Simulation summary

HSE06 predicts that hexagonal CaAgP [P63/mmc] has a computed bandgap of 0.8 eV.

LDA predicts that Ti2RhNi [P4/mmm] (on the lattice of Sc2RhNi) has a computed bandgap of 0.0 eV.

HSEsol gives trigonal HgMg3S2Te2 [P3m1] a computed bandgap of 1.3 eV.

TM predicts that monoclinic Rb2ZrF4Cl2 [C2/m] (on the lattice of Rb2TiF4Cl2) has a computed bandgap of 5.1 eV.

r2SCAN+D3(BJ) predicts that tetragonal Cu2VS4 [P-42m] (+0.8% biaxial strain in the (001) plane) has a computed bandgap of 0.0 eV.

HSE06 predicts that rhombohedral Ba3Cd3SbAs2H3 [R3] has a computed bandgap of 1.7 eV.

AM05 gives orthorhombic CuAg [Pmmn] a computed bandgap of 0.0 eV.

HSE06 gives tetragonal PbGeTe4 [I422] (-0.5% biaxial strain in the (001) plane) a computed bandgap of 0.0 eV.

DD-r2SCANH predicts that KNa3TiS4 [P-43m] has a computed bandgap of 5.4 eV.

HSE06 predicts that tetragonal titanium orthosilicate [I-4] (+3% biaxial strain in the (001) plane) has a computed bandgap of 5.6 eV.

HSEsol gives ZrCuIn [F-43m] (on the lattice of ZrAuIn) a computed bandgap of 0.0 eV.

DD-RSH-CAM gives NaGaGeO4 [I-4] a computed bandgap of 7.8 eV.

r2SCAN+D3(BJ) predicts that trigonal hafnium tungstate [P-3m1] (+1.6% biaxial strain in the (0001) plane) (remark: doubtful: it relaxed to a cell whose proportions differ from the given one's by over 8%) has a computed bandgap of 4.2 eV.

TASK predicts that trigonal Hg2STe [P3m1] has a computed bandgap of 0.0 eV.

PBEsol gives rhombohedral Co4P4SeS3 [R3] a computed bandgap of 1.1 eV.

LDA+SOC predicts that L10 CoPt has a computed bandgap of 0.0 eV. As measured, CoPt (phase not stated) has a band gap of 0 eV (metallic, no gap).

HISS gives Be2SnGeSb2As2 [C2] a computed bandgap of 0.8 eV.

OFR2 predicts that ZrZn2Sb [I-4m2] has a computed bandgap of 0.0 eV.

DD-RSH-CAM predicts that Mg3Zn3SnO8 [C2/m] has a computed bandgap of 5.5 eV.

HISS predicts that AlSbAs2 [Cm] has a computed bandgap of 0.0 eV.

HSE06 gives tetragonal In2GaAsSb2 [P-4m2] (at 4 GPa) a computed bandgap of 0.6 eV.

HSE06 predicts that trigonal Mg3ZnO4 [P3m1] (-0.75% biaxial strain in the (0001) plane) has a computed bandgap of 3.9 eV.

r2SCAN gives ScAl2CNO [R-3m] (+3% uniaxial strain along [11-20], other dimensions held) a computed bandgap of 0.4 eV.

HSE06 predicts that cubic LiLuNiSn [F-43m] (+2% biaxial strain in the (001) plane) has a computed bandgap of 0.4 eV.